| Crystal | System | Theory | Remark | Result |
|---|---|---|---|---|
| monoclinic ZrO2, space group P21/c, doped with yttrium (12.5% of cation sites) and containing 3.12% compensating oxygen vacancies | epitaxially strained to the (111) plane of the polar phase at +2% biaxial strain, in its own lowest-energy orientation, single Zr28Y4O62 SQS | HSE06 on r2SCAN+rVV10 geometries | not checked against measurements | computed band gap (counting any defect levels) 5.08 eV |
| polar orthorhombic (Pca21) ZrO2 with Sc on 6.25% of the cation sites and compensating vacancies on 1.56% of the O sites | (001) film under -1% biaxial strain, one quasirandom Zr30Sc2O63 supercell, lowest of the unconstrained polarization-reversal paths found, 32 f.u. reversed | HSE06 on r2SCAN+rVV10 geometries | - | computed band gap (at the transition state) 5.11 eV |
| ZrO2 + 9.38 at.% Mg (cation basis), orthorhombic Pbca, antipolar, with 4.69% of O sites empty to balance the dopant charge | fully relaxed Zr29Mg3O61 supercell, one special quasi-random structure | LDA | not checked against measurements | computed band gap (counting any defect levels) 3.66 eV |
| anatase TiO2:Si (2 Si_Ti per 8 f.u.) | C2/m, one SQS, σij = 0 | r2SCAN+rVV10 | not checked against measurements | computed band gap 2.30 eV |
| monoclinic Hf0.5Zr0.5O2, space group P21/c, doped with antimony (18.8% of cation sites) and containing 4.69% compensating oxygen vacancies | fully relaxed Hf13Zr13Sb6O61 supercell, one special quasi-random structure | r2SCAN+rVV10 | not checked against measurements | computed band gap (counting any defect levels) 2.14 eV |
| polar orthorhombic (Pca21) ZrO2 with S on 6.25% of the anion sites | relaxed lattice, Zr32O60S4 simulation cell | LDA | not checked against measurements | computed band gap (counting any defect levels) 2.20 eV |
| ZrO2 (polar orthorhombic, Pca2_1) co-doped with Y on 6.25% and Ga on 6.25% of cation sites, with charge-compensating vacancies on 3.12% of the O sublattice | fully relaxed Zr28Y2Ga2O62 supercell, one special quasi-random structure | HSE06 | not checked against measurements; the polar phase is strongly distorted | computed band gap (counting any defect levels) 5.21 eV |
| Ce-doped o-ZrO2 (Pca2₁) at 6.25% of the cation sites, with the dopants layered in successive adjacent cation planes perpendicular to b | zero stress, Zr30Ce2O64 supercell, homogeneous polarization switching via the tetragonal phase | HSE06 on r2SCAN+rVV10 geometries | - | computed band gap (at the transition state) 4.18 eV |
| polar orthorhombic (Pca21) Hf0.5Zr0.5O2 with Mn on 6.25% of the cation sites and compensating vacancies on 3.12% of the O sites | stress-free, one quasi-random Hf15Zr15Mn2O62 cell, lowest unconstrained path found for polarization reversal in 32 formula units | HSE06 on r2SCAN+rVV10 geometries | - | computed band gap (at the transition state) 3.70 eV |
| polar orthorhombic (Pca21) HfO2 with Gd on 12.5% of the cation sites and compensating vacancies on 3.12% of the O sites | (001) epitaxial film, 0% biaxial strain, alloy modeled by one Hf28Gd4O62 SQS | HSE06 on r2SCAN+rVV10 geometries | not checked against measurements; 4f levels left out | computed band gap (counting any defect levels) 5.39 eV |
| monoclinic (P21/c) HfO2 with Ti on 6.25% of the cation sites | clamped to the polar phase's (111) plane at 0% biaxial strain, in its own lowest orientation, one quasi-random Hf30Ti2O64 cell | LDA | not checked against measurements; the monoclinic phase is strongly distorted | computed band gap (counting any defect levels) 3.25 eV |
| tetragonal (P42/nmc) Hf0.75Zr0.25O2:La with La at a cation-site fraction of 12.5% and compensating V_O at an O-site fraction of 3.12% | fully relaxed Hf21Zr7La4O62 supercell, one special quasi-random structure | HSE06 | not checked against measurements; the tetragonal cell is distorted, and is tetragonal only on average; nearer to cubic than to tetragonal | computed band gap (counting any defect levels) 5.69 eV |